Relaxed structures from a DFT study of Ni(PF3)4 adsorbed on Ni/Si-terminated NiSi(111) precovered with 1.9 PF3 per nm²

They can include metastable forms and reference structures, such as a clean host or a free molecule. Learned potentials proposed many of the starting structures, and made any amorphous part.

A slab (F9Ni56P3Si64), relaxed in rev-vdW-DF2 with the first 68 atoms held:
132
Lattice="12.7812 0 0 -2.3901 12.0786 0 0 0 25" pbc="T T F"
Si 12.391 1.375 6
Si 5.402 4.395 6
Si 11.195 7.415 6
Si 4.207 10.434 6
Ni 7.761 0.351 6.214
Ni 0.773 3.371 6.214
Ni 6.566 6.391 6.214
Ni -0.422 9.41 6.214
Si 2.795 2.331 6.349
Si 8.588 5.351 6.349
Si 1.6 8.37 6.349
Si 7.393 11.39 6.349
Si 8.068 2.721 6.425
Si 1.08 5.741 6.425
Si 6.873 8.76 6.425
Si -0.115 11.78 6.425
Ni 10.09 1.681 6.56
Ni 3.102 4.701 6.56
Ni 8.895 7.721 6.56
Ni 1.907 10.74 6.56
Si 5.46 0.657 6.774
Si 11.253 3.677 6.774
Si 4.265 6.697 6.774
Si 10.058 9.716 6.774
Ni 4.741 2.824 7.511
Ni 10.534 5.844 7.511
Ni 3.546 8.863 7.511
Ni 9.339 11.883 7.511
Ni 1.213 1.257 7.78
Ni 7.007 4.277 7.78
Ni 0.018 7.296 7.78
Ni 5.811 10.316 7.78
Si 7.483 0.404 8.517
Si 0.494 3.424 8.517
Si 6.288 6.443 8.517
Si -0.701 9.463 8.517
Ni 8.646 2.4 8.731
Ni 1.658 5.42 8.731
Ni 7.451 8.439 8.731
Ni 0.463 11.459 8.731
Si 10.668 1.36 8.866
Si 3.16 1.75 8.942
Si 3.68 4.379 8.866
Si 8.953 4.77 8.942
Si 9.473 7.399 8.866
Si 1.965 7.789 8.942
Si 2.485 10.419 8.866
Si 7.758 10.809 8.942
Ni 5.182 0.71 9.077
Ni 10.975 3.73 9.077
Ni 3.987 6.749 9.077
Ni 9.78 9.769 9.077
Si 6.345 2.706 9.291
Si -0.643 5.725 9.291
Si 5.15 8.745 9.291
Si -1.838 11.765 9.291
Ni -0.167 1.853 10.028
Ni 5.627 4.873 10.028
Ni -1.362 7.892 10.028
Ni 4.432 10.912 10.028
Ni 9.087 0.286 10.296
Ni 2.099 3.305 10.296
Ni 7.892 6.325 10.296
Ni 0.903 9.345 10.296
Si 8.368 2.453 11.033
Si 1.38 5.472 11.033
Si 7.173 8.492 11.033
Si 0.185 11.512 11.033
Ni 3.725 1.43 11.216
Ni 9.527 4.453 11.225
Ni 2.53 7.469 11.221
Ni 8.322 10.486 11.229
Si 5.766 0.391 11.391
Si 11.025 0.781 11.435
Si 11.553 3.399 11.389
Si 4.561 6.414 11.398
Si 10.345 9.425 11.406
Si 2.836 9.851 11.437
Si 4.037 3.798 11.472
Si 9.819 6.822 11.454
Ni 6.058 2.748 11.592
Ni -0.939 5.76 11.558
Ni 4.847 8.784 11.562
Ni -2.132 11.791 11.567
Si 7.237 4.745 11.791
Si 1.438 1.721 11.853
Si 0.241 7.762 11.851
Si 6.027 10.788 11.853
Ni 6.504 6.929 12.524
Ni 7.704 0.891 12.587
Ni 0.711 3.907 12.575
Ni -0.482 9.941 12.575
Ni 9.944 2.352 12.8
Ni 2.967 5.391 12.813
Ni 8.729 8.363 12.841
Ni 1.762 11.427 12.797
Ni 11.516 0.457 13.646
Si 3.476 1.419 13.591
Si 9.204 4.397 13.621
Si 2.261 7.444 13.597
Si 8.041 10.435 13.603
Ni 4.542 3.52 13.713
Ni 10.29 6.498 13.666
Ni 3.332 9.539 13.651
Si -0.572 5.374 13.896
Si 5.246 8.376 13.882
Si -1.735 11.408 13.908
Si 6.468 2.38 13.98
Si 11.855 2.854 13.955
Ni 6.86 4.654 13.988
Si 4.923 5.884 14.033
Si 10.653 8.891 13.97
Si 3.675 11.95 13.972
Si 9.36 0.627 14.216
Ni 1.08 1.685 14.193
Si 2.366 3.672 14.213
Ni -0.12 7.718 14.186
Si 1.171 9.71 14.218
Ni 5.668 10.731 14.19
Si 8.081 6.577 14.266
P 1.16 1.664 16.295
P -0.026 7.706 16.29
P 5.737 10.705 16.294
F 2.544 1.387 17.004
F 1.367 7.455 16.99
F 7.119 10.423 17.006
F 0.299 0.589 17.065
F 0.723 2.922 17.147
F -0.861 6.615 17.066
F -0.481 8.957 17.143
F 4.873 9.626 17.056
F 5.3 11.959 17.151

A slab (F9Ni56P3Si64), relaxed in rev-vdW-DF2 with the first 68 atoms held:
132
Lattice="12.7812 0 0 -2.3901 12.0786 0 0 0 25" pbc="T T F"
Si 12.391 1.375 6
Si 5.402 4.395 6
Si 11.195 7.415 6
Si 4.207 10.434 6
Ni 7.761 0.351 6.214
Ni 0.773 3.371 6.214
Ni 6.566 6.391 6.214
Ni -0.422 9.41 6.214
Si 2.795 2.331 6.349
Si 8.588 5.351 6.349
Si 1.6 8.37 6.349
Si 7.393 11.39 6.349
Si 8.068 2.721 6.425
Si 1.08 5.741 6.425
Si 6.873 8.76 6.425
Si -0.115 11.78 6.425
Ni 10.09 1.681 6.56
Ni 3.102 4.701 6.56
Ni 8.895 7.721 6.56
Ni 1.907 10.74 6.56
Si 5.46 0.657 6.774
Si 11.253 3.677 6.774
Si 4.265 6.697 6.774
Si 10.058 9.716 6.774
Ni 4.741 2.824 7.511
Ni 10.534 5.844 7.511
Ni 3.546 8.863 7.511
Ni 9.339 11.883 7.511
Ni 1.213 1.257 7.78
Ni 7.007 4.277 7.78
Ni 0.018 7.296 7.78
Ni 5.811 10.316 7.78
Si 7.483 0.404 8.517
Si 0.494 3.424 8.517
Si 6.288 6.443 8.517
Si -0.701 9.463 8.517
Ni 8.646 2.4 8.731
Ni 1.658 5.42 8.731
Ni 7.451 8.439 8.731
Ni 0.463 11.459 8.731
Si 10.668 1.36 8.866
Si 3.16 1.75 8.942
Si 3.68 4.379 8.866
Si 8.953 4.77 8.942
Si 9.473 7.399 8.866
Si 1.965 7.789 8.942
Si 2.485 10.419 8.866
Si 7.758 10.809 8.942
Ni 5.182 0.71 9.077
Ni 10.975 3.73 9.077
Ni 3.987 6.749 9.077
Ni 9.78 9.769 9.077
Si 6.345 2.706 9.291
Si -0.643 5.725 9.291
Si 5.15 8.745 9.291
Si -1.838 11.765 9.291
Ni -0.167 1.853 10.028
Ni 5.627 4.873 10.028
Ni -1.362 7.892 10.028
Ni 4.432 10.912 10.028
Ni 9.087 0.286 10.296
Ni 2.099 3.305 10.296
Ni 7.892 6.325 10.296
Ni 0.903 9.345 10.296
Si 8.368 2.453 11.033
Si 1.38 5.472 11.033
Si 7.173 8.492 11.033
Si 0.185 11.512 11.033
Ni 3.724 1.427 11.229
Ni 9.518 4.45 11.216
Ni 2.539 7.472 11.225
Ni 8.323 10.489 11.221
Si 5.747 0.366 11.406
Si 11.019 0.792 11.437
Si 11.559 3.411 11.391
Si 4.037 3.801 11.434
Si 4.565 6.419 11.389
Si 10.354 9.434 11.398
Si 9.83 6.818 11.473
Si 2.832 9.841 11.454
Ni 6.052 2.732 11.568
Ni -0.93 5.767 11.592
Ni 4.854 8.78 11.558
Ni -2.141 11.803 11.562
Si 0.249 7.765 11.791
Si 1.429 1.729 11.853
Si 7.231 4.741 11.853
Si 6.034 10.781 11.851
Ni -0.485 9.948 12.525
Ni 7.701 0.882 12.574
Ni 0.716 3.91 12.587
Ni 6.504 6.926 12.576
Ni 9.945 2.368 12.797
Ni 2.956 5.372 12.8
Ni 8.76 8.411 12.813
Ni 1.741 11.383 12.841
Si 3.444 1.376 13.603
Ni 4.529 3.476 13.645
Si 9.27 4.439 13.59
Si 2.216 7.416 13.621
Si 8.055 10.464 13.597
Ni 11.515 0.48 13.65
Ni 10.335 6.54 13.713
Ni 3.303 9.517 13.665
Si 6.449 2.349 13.908
Si 5.222 8.394 13.896
Si -1.742 11.396 13.882
Si 11.858 2.892 13.972
Si -0.52 5.4 13.98
Si 4.867 5.873 13.956
Ni -0.128 7.673 13.988
Si 10.716 8.904 14.033
Si 3.665 11.911 13.97
Si 9.354 0.652 14.219
Ni 1.07 1.673 14.19
Si 2.373 3.646 14.215
Ni 6.874 4.704 14.192
Si 8.159 6.693 14.213
Ni 5.673 10.738 14.186
Si 1.093 9.597 14.266
P 1.137 1.644 16.294
P 6.954 4.678 16.294
P 5.762 10.726 16.29
F 2.514 1.344 17.006
F 8.336 4.382 17
F 7.151 10.457 16.992
F 0.259 0.574 17.053
F 6.082 3.611 17.062
F 4.912 9.645 17.064
F 5.321 11.981 17.143
F 0.714 2.902 17.152
F 6.534 5.939 17.15

A slab (F9Ni56P3Si64), relaxed in rev-vdW-DF2 with the first 68 atoms held:
132
Lattice="12.7812 0 0 -2.3901 12.0786 0 0 0 25" pbc="T T F"
Si 12.391 1.375 6
Si 5.402 4.395 6
Si 11.195 7.415 6
Si 4.207 10.434 6
Ni 7.761 0.351 6.214
Ni 0.773 3.371 6.214
Ni 6.566 6.391 6.214
Ni -0.422 9.41 6.214
Si 2.795 2.331 6.349
Si 8.588 5.351 6.349
Si 1.6 8.37 6.349
Si 7.393 11.39 6.349
Si 8.068 2.721 6.425
Si 1.08 5.741 6.425
Si 6.873 8.76 6.425
Si -0.115 11.78 6.425
Ni 10.09 1.681 6.56
Ni 3.102 4.701 6.56
Ni 8.895 7.721 6.56
Ni 1.907 10.74 6.56
Si 5.46 0.657 6.774
Si 11.253 3.677 6.774
Si 4.265 6.697 6.774
Si 10.058 9.716 6.774
Ni 4.741 2.824 7.511
Ni 10.534 5.844 7.511
Ni 3.546 8.863 7.511
Ni 9.339 11.883 7.511
Ni 1.213 1.257 7.78
Ni 7.007 4.277 7.78
Ni 0.018 7.296 7.78
Ni 5.811 10.316 7.78
Si 7.483 0.404 8.517
Si 0.494 3.424 8.517
Si 6.288 6.443 8.517
Si -0.701 9.463 8.517
Ni 8.646 2.4 8.731
Ni 1.658 5.42 8.731
Ni 7.451 8.439 8.731
Ni 0.463 11.459 8.731
Si 10.668 1.36 8.866
Si 3.16 1.75 8.942
Si 3.68 4.379 8.866
Si 8.953 4.77 8.942
Si 9.473 7.399 8.866
Si 1.965 7.789 8.942
Si 2.485 10.419 8.866
Si 7.758 10.809 8.942
Ni 5.182 0.71 9.077
Ni 10.975 3.73 9.077
Ni 3.987 6.749 9.077
Ni 9.78 9.769 9.077
Si 6.345 2.706 9.291
Si -0.643 5.725 9.291
Si 5.15 8.745 9.291
Si -1.838 11.765 9.291
Ni -0.167 1.853 10.028
Ni 5.627 4.873 10.028
Ni -1.362 7.892 10.028
Ni 4.432 10.912 10.028
Ni 9.087 0.286 10.296
Ni 2.099 3.305 10.296
Ni 7.892 6.325 10.296
Ni 0.903 9.345 10.296
Si 8.368 2.453 11.033
Si 1.38 5.472 11.033
Si 7.173 8.492 11.033
Si 0.185 11.512 11.033
Ni 3.725 1.43 11.216
Ni 9.527 4.453 11.226
Ni 2.53 7.469 11.221
Ni 8.322 10.486 11.229
Si 5.766 0.391 11.391
Si 11.025 0.781 11.435
Si 11.553 3.399 11.389
Si 4.561 6.414 11.398
Si 10.345 9.425 11.406
Si 2.836 9.851 11.437
Si 4.037 3.798 11.472
Si 9.82 6.822 11.454
Ni 6.058 2.748 11.592
Ni -0.939 5.76 11.558
Ni 4.847 8.784 11.562
Ni -2.132 11.791 11.568
Si 7.237 4.745 11.791
Si 1.438 1.721 11.854
Si 0.241 7.762 11.851
Si 6.027 10.788 11.853
Ni 6.504 6.929 12.524
Ni 7.704 0.891 12.587
Ni 0.711 3.906 12.576
Ni -0.482 9.941 12.574
Ni 9.944 2.352 12.8
Ni 2.967 5.391 12.813
Ni 8.729 8.363 12.841
Ni 1.762 11.427 12.797
Ni 11.517 0.456 13.646
Si 3.477 1.419 13.59
Si 9.204 4.396 13.621
Si 2.261 7.445 13.597
Si 8.041 10.435 13.603
Ni 4.542 3.52 13.713
Ni 10.29 6.497 13.665
Ni 3.332 9.539 13.651
Si -0.572 5.374 13.896
Si 5.246 8.376 13.882
Si -1.735 11.408 13.908
Si 6.468 2.38 13.98
Si 11.855 2.853 13.956
Ni 6.86 4.653 13.988
Si 4.923 5.884 14.033
Si 10.653 8.891 13.97
Si 3.675 11.95 13.972
Si 9.36 0.626 14.215
Ni 1.08 1.684 14.193
Si 2.366 3.673 14.212
Ni -0.12 7.718 14.186
Si 1.171 9.711 14.219
Ni 5.668 10.731 14.19
Si 8.081 6.577 14.266
P 1.164 1.66 16.295
P -0.026 7.709 16.289
P 5.736 10.703 16.294
F 2.549 1.377 17
F 1.368 7.459 16.99
F 7.116 10.419 17.008
F 0.301 0.587 17.066
F 0.735 2.919 17.149
F -0.86 6.618 17.067
F -0.481 8.959 17.142
F 4.87 9.624 17.055
F 5.299 11.957 17.152

A slab (F9Ni56P3Si64), relaxed in rev-vdW-DF2 with the first 68 atoms held:
132
Lattice="12.7812 0 0 -2.3901 12.0786 0 0 0 25" pbc="T T F"
Si 12.391 1.375 6
Si 5.402 4.395 6
Si 11.195 7.415 6
Si 4.207 10.434 6
Ni 7.761 0.351 6.214
Ni 0.773 3.371 6.214
Ni 6.566 6.391 6.214
Ni -0.422 9.41 6.214
Si 2.795 2.331 6.349
Si 8.588 5.351 6.349
Si 1.6 8.37 6.349
Si 7.393 11.39 6.349
Si 8.068 2.721 6.425
Si 1.08 5.741 6.425
Si 6.873 8.76 6.425
Si -0.115 11.78 6.425
Ni 10.09 1.681 6.56
Ni 3.102 4.701 6.56
Ni 8.895 7.721 6.56
Ni 1.907 10.74 6.56
Si 5.46 0.657 6.774
Si 11.253 3.677 6.774
Si 4.265 6.697 6.774
Si 10.058 9.716 6.774
Ni 4.741 2.824 7.511
Ni 10.534 5.844 7.511
Ni 3.546 8.863 7.511
Ni 9.339 11.883 7.511
Ni 1.213 1.257 7.78
Ni 7.007 4.277 7.78
Ni 0.018 7.296 7.78
Ni 5.811 10.316 7.78
Si 7.483 0.404 8.517
Si 0.494 3.424 8.517
Si 6.288 6.443 8.517
Si -0.701 9.463 8.517
Ni 8.646 2.4 8.731
Ni 1.658 5.42 8.731
Ni 7.451 8.439 8.731
Ni 0.463 11.459 8.731
Si 10.668 1.36 8.866
Si 3.16 1.75 8.942
Si 3.68 4.379 8.866
Si 8.953 4.77 8.942
Si 9.473 7.399 8.866
Si 1.965 7.789 8.942
Si 2.485 10.419 8.866
Si 7.758 10.809 8.942
Ni 5.182 0.71 9.077
Ni 10.975 3.73 9.077
Ni 3.987 6.749 9.077
Ni 9.78 9.769 9.077
Si 6.345 2.706 9.291
Si -0.643 5.725 9.291
Si 5.15 8.745 9.291
Si -1.838 11.765 9.291
Ni -0.167 1.853 10.028
Ni 5.627 4.873 10.028
Ni -1.362 7.892 10.028
Ni 4.432 10.912 10.028
Ni 9.087 0.286 10.296
Ni 2.099 3.305 10.296
Ni 7.892 6.325 10.296
Ni 0.903 9.345 10.296
Si 8.368 2.453 11.033
Si 1.38 5.472 11.033
Si 7.173 8.492 11.033
Si 0.185 11.512 11.033
Ni 3.734 1.433 11.225
Ni 9.518 4.449 11.221
Ni 2.529 7.466 11.229
Ni 8.324 10.489 11.216
Si 5.76 0.38 11.389
Si 11.549 3.395 11.398
Si 4.552 6.405 11.406
Si 9.824 6.832 11.437
Si 10.364 9.45 11.391
Si 2.842 9.84 11.435
Si 11.025 0.779 11.473
Si 4.027 3.802 11.454
Ni 6.049 2.74 11.558
Ni -0.946 5.764 11.562
Ni 4.856 8.771 11.568
Ni -2.125 11.806 11.592
Si 1.444 1.726 11.792
Si 7.229 4.742 11.851
Si 0.234 7.768 11.853
Si 6.036 10.78 11.853
Ni 0.711 3.909 12.525
Ni 7.7 0.887 12.576
Ni 6.506 6.921 12.575
Ni -0.479 9.95 12.588
Ni 9.955 2.372 12.813
Ni 2.936 5.344 12.841
Ni 8.751 8.408 12.797
Ni 1.761 11.411 12.8
Si 3.411 1.377 13.621
Si 9.25 4.426 13.597
Si 2.249 7.416 13.602
Ni 3.334 9.516 13.646
Si 8.075 10.479 13.59
Ni 11.53 0.501 13.713
Ni 4.498 3.478 13.665
Ni 10.32 6.52 13.651
Si 6.417 2.355 13.896
Si -0.547 5.357 13.882
Si 5.254 8.388 13.908
Ni 1.067 1.634 13.988
Si 11.911 2.865 14.033
Si 4.86 5.872 13.97
Si 10.663 8.931 13.972
Si -1.715 11.439 13.98
Si 3.672 11.913 13.956
Si 9.354 0.654 14.214
Ni 6.869 4.699 14.186
Si 8.159 6.692 14.219
Ni -0.124 7.712 14.19
Si 1.177 9.686 14.216
Ni 5.679 10.743 14.192
Si 2.289 3.557 14.266
P 6.961 4.688 16.29
P -0.055 7.684 16.294
P 5.763 10.72 16.294
F 8.353 4.434 16.991
F 1.326 7.4 17.005
F 7.147 10.438 17
F 6.123 3.598 17.066
F 6.508 5.939 17.143
F -0.92 6.605 17.055
F 4.9 9.646 17.064
F 5.331 11.978 17.149
F -0.491 8.938 17.151

A slab (F21Ni57P7Si64), relaxed in rev-vdW-DF2 with the first 68 atoms held:
149
Lattice="12.7812 0 0 -2.3901 12.0786 0 0 0 30" pbc="T T F"
Si 12.391 1.375 6
Si 5.402 4.395 6
Si 11.195 7.415 6
Si 4.207 10.434 6
Ni 7.761 0.351 6.214
Ni 0.773 3.371 6.214
Ni 6.566 6.391 6.214
Ni -0.422 9.41 6.214
Si 2.795 2.331 6.349
Si 8.588 5.351 6.349
Si 1.6 8.37 6.349
Si 7.393 11.39 6.349
Si 8.068 2.721 6.425
Si 1.08 5.741 6.425
Si 6.873 8.76 6.425
Si -0.115 11.78 6.425
Ni 10.09 1.681 6.56
Ni 3.102 4.701 6.56
Ni 8.895 7.721 6.56
Ni 1.907 10.74 6.56
Si 5.46 0.657 6.774
Si 11.253 3.677 6.774
Si 4.265 6.697 6.774
Si 10.058 9.716 6.774
Ni 4.741 2.824 7.511
Ni 10.534 5.844 7.511
Ni 3.546 8.863 7.511
Ni 9.339 11.883 7.511
Ni 1.213 1.257 7.78
Ni 7.007 4.277 7.78
Ni 0.018 7.296 7.78
Ni 5.811 10.316 7.78
Si 7.483 0.404 8.517
Si 0.494 3.424 8.517
Si 6.288 6.443 8.517
Si -0.701 9.463 8.517
Ni 8.646 2.4 8.731
Ni 1.658 5.42 8.731
Ni 7.451 8.439 8.731
Ni 0.463 11.459 8.731
Si 10.668 1.36 8.866
Si 3.16 1.75 8.942
Si 3.68 4.379 8.866
Si 8.953 4.77 8.942
Si 9.473 7.399 8.866
Si 1.965 7.789 8.942
Si 2.485 10.419 8.866
Si 7.758 10.809 8.942
Ni 5.182 0.71 9.077
Ni 10.975 3.73 9.077
Ni 3.987 6.749 9.077
Ni 9.78 9.769 9.077
Si 6.345 2.706 9.291
Si -0.643 5.725 9.291
Si 5.15 8.745 9.291
Si -1.838 11.765 9.291
Ni -0.167 1.853 10.028
Ni 5.627 4.873 10.028
Ni -1.362 7.892 10.028
Ni 4.432 10.912 10.028
Ni 9.087 0.286 10.296
Ni 2.099 3.305 10.296
Ni 7.892 6.325 10.296
Ni 0.903 9.345 10.296
Si 8.368 2.453 11.033
Si 1.38 5.472 11.033
Si 7.173 8.492 11.033
Si 0.185 11.512 11.033
Ni 3.725 1.428 11.22
Ni 9.517 4.447 11.232
Ni 2.53 7.471 11.221
Ni 8.331 10.492 11.225
Si 5.755 0.375 11.397
Si 11.542 3.385 11.408
Si 4.031 3.81 11.44
Si 4.57 6.43 11.392
Si 9.832 6.821 11.43
Si 10.356 9.437 11.391
Si 11.017 0.782 11.451
Si 2.841 9.841 11.467
Ni 6.042 2.744 11.563
Ni -0.935 5.75 11.569
Ni 4.861 8.788 11.588
Ni -2.134 11.799 11.558
Si 6.041 10.785 11.791
Si 1.437 1.722 11.852
Si 7.221 4.748 11.857
Si 0.244 7.759 11.856
Ni 7.696 0.892 12.525
Ni 0.716 3.899 12.575
Ni 6.509 6.931 12.588
Ni -0.487 9.944 12.573
Ni 9.927 2.321 12.84
Ni 2.956 5.385 12.796
Ni 8.75 8.388 12.799
Ni 1.772 11.431 12.816
Si 3.46 1.411 13.596
Si 9.241 4.385 13.608
Ni 10.325 6.488 13.639
Si 2.285 7.451 13.599
Si 8.008 10.429 13.618
Ni 11.487 0.455 13.663
Ni 4.526 3.506 13.658
Ni 3.346 9.557 13.704
Si 6.437 2.34 13.885
Si -0.536 5.361 13.912
Si -1.768 11.411 13.897
Si 11.853 2.845 13.974
Si 4.868 5.912 13.976
Si 5.273 8.422 13.963
Si 10.657 8.893 13.963
Ni 5.66 10.693 13.991
Si 3.726 11.923 14.031
Si 9.279 0.527 14.244
Ni 1.082 1.674 14.189
Si 2.362 3.681 14.233
Ni 6.865 4.694 14.202
Si 8.171 6.651 14.193
Ni -0.12 7.72 14.199
Si 1.169 9.696 14.193
P 1.212 1.658 16.292
P 6.952 4.677 16.305
P -0.09 7.659 16.3
F 7.51 8.736 16.831
F 2.625 1.452 16.969
F 8.341 4.407 17.007
F -1.097 6.691 17.034
F 1.233 7.192 17.027
F 0.431 0.534 17.08
F 6.099 3.598 17.081
F 0.727 2.886 17.161
F 6.516 5.931 17.164
F 4.302 7.961 17.215
F -0.375 8.949 17.171
F 8.333 10.95 17.153
F 6.186 0.643 17.404
F 2.789 9.8 17.402
F 8.482 1.297 17.471
P 7.437 9.892 17.909
P 4.034 9.195 18.162
P 7.48 0.365 18.264
Ni 5.6 10.465 18.741
F 8.549 9.332 18.884
F 3.243 8.428 19.294
F 7.167 1.359 19.451
P 5.793 10.335 20.829
F 6.135 8.943 21.485
F 6.89 11.204 21.556
F 4.562 10.718 21.738

A slab (F21Ni57P7Si64), relaxed in rev-vdW-DF2 with the first 68 atoms held:
149
Lattice="12.7812 0 0 -2.3901 12.0786 0 0 0 30" pbc="T T F"
Si 12.391 1.375 6
Si 5.402 4.395 6
Si 11.195 7.415 6
Si 4.207 10.434 6
Ni 7.761 0.351 6.214
Ni 0.773 3.371 6.214
Ni 6.566 6.391 6.214
Ni -0.422 9.41 6.214
Si 2.795 2.331 6.349
Si 8.588 5.351 6.349
Si 1.6 8.37 6.349
Si 7.393 11.39 6.349
Si 8.068 2.721 6.425
Si 1.08 5.741 6.425
Si 6.873 8.76 6.425
Si -0.115 11.78 6.425
Ni 10.09 1.681 6.56
Ni 3.102 4.701 6.56
Ni 8.895 7.721 6.56
Ni 1.907 10.74 6.56
Si 5.46 0.657 6.774
Si 11.253 3.677 6.774
Si 4.265 6.697 6.774
Si 10.058 9.716 6.774
Ni 4.741 2.824 7.511
Ni 10.534 5.844 7.511
Ni 3.546 8.863 7.511
Ni 9.339 11.883 7.511
Ni 1.213 1.257 7.78
Ni 7.007 4.277 7.78
Ni 0.018 7.296 7.78
Ni 5.811 10.316 7.78
Si 7.483 0.404 8.517
Si 0.494 3.424 8.517
Si 6.288 6.443 8.517
Si -0.701 9.463 8.517
Ni 8.646 2.4 8.731
Ni 1.658 5.42 8.731
Ni 7.451 8.439 8.731
Ni 0.463 11.459 8.731
Si 10.668 1.36 8.866
Si 3.16 1.75 8.942
Si 3.68 4.379 8.866
Si 8.953 4.77 8.942
Si 9.473 7.399 8.866
Si 1.965 7.789 8.942
Si 2.485 10.419 8.866
Si 7.758 10.809 8.942
Ni 5.182 0.71 9.077
Ni 10.975 3.73 9.077
Ni 3.987 6.749 9.077
Ni 9.78 9.769 9.077
Si 6.345 2.706 9.291
Si -0.643 5.725 9.291
Si 5.15 8.745 9.291
Si -1.838 11.765 9.291
Ni -0.167 1.853 10.028
Ni 5.627 4.873 10.028
Ni -1.362 7.892 10.028
Ni 4.432 10.912 10.028
Ni 9.087 0.286 10.296
Ni 2.099 3.305 10.296
Ni 7.892 6.325 10.296
Ni 0.903 9.345 10.296
Si 8.368 2.453 11.033
Si 1.38 5.472 11.033
Si 7.173 8.492 11.033
Si 0.185 11.512 11.033
Ni 3.723 1.428 11.238
Ni 9.516 4.451 11.219
Ni 2.54 7.47 11.223
Ni 8.323 10.489 11.222
Si 5.748 0.366 11.407
Si 11.018 0.793 11.437
Si 11.556 3.41 11.392
Si 4.042 3.802 11.428
Si 4.565 6.417 11.39
Si 10.354 9.434 11.398
Si 9.828 6.82 11.47
Si 2.835 9.838 11.45
Ni 6.053 2.73 11.569
Ni -0.933 5.769 11.587
Ni 4.856 8.777 11.559
Ni -2.141 11.804 11.562
Si 0.249 7.765 11.79
Si 1.428 1.727 11.858
Si 7.23 4.742 11.856
Si 6.034 10.781 11.853
Ni -0.486 9.95 12.527
Ni 7.703 0.88 12.574
Ni 0.712 3.912 12.587
Ni 6.505 6.925 12.577
Ni 9.943 2.37 12.796
Ni 2.958 5.365 12.8
Ni 8.76 8.413 12.812
Ni 1.744 11.376 12.839
Ni 11.511 0.482 13.649
Si 3.448 1.355 13.618
Ni 4.535 3.465 13.641
Si 9.265 4.442 13.596
Si 2.218 7.408 13.614
Si 8.054 10.467 13.598
Ni 10.33 6.542 13.706
Ni 3.309 9.513 13.66
Si 6.462 2.349 13.913
Si 5.229 8.394 13.902
Si -1.748 11.396 13.882
Si 11.849 2.897 13.977
Si -0.527 5.404 13.964
Si 4.865 5.872 13.954
Ni -0.13 7.672 13.989
Si 10.714 8.902 14.032
Si 3.669 11.906 13.971
Si 9.351 0.662 14.228
Ni 1.061 1.671 14.204
Si 2.378 3.608 14.17
Ni 6.871 4.706 14.195
Si 8.156 6.703 14.224
Si 1.102 9.582 14.245
Ni 5.677 10.738 14.191
P 1.056 1.617 16.308
P 6.929 4.731 16.3
P 5.787 10.761 16.295
F 1.825 5.503 16.759
F 0.064 0.623 17.025
F 8.311 4.519 17.038
F 3.05 7.532 16.979
F 7.192 10.557 16.988
F 2.381 1.199 17.062
F 6.096 3.642 17.081
F 6.434 5.99 17.122
F 4.99 9.66 17.098
F 5.304 12.01 17.134
F 0.713 2.897 17.171
F -0.814 10.169 17.25
F 11.396 5.313 17.274
F 10.231 7.398 17.385
F 1.542 10.342 17.613
P 2.025 6.668 17.812
P 11.357 6.614 18.168
P 0.285 9.621 18.245
F 3.073 5.929 18.737
Ni 0.363 7.577 18.706
F 10.45 6.046 19.33
F 0.027 10.64 19.425
P 0.576 7.393 20.788
F 0.617 5.954 21.431
F 1.86 7.988 21.485
F -0.512 8.032 21.732
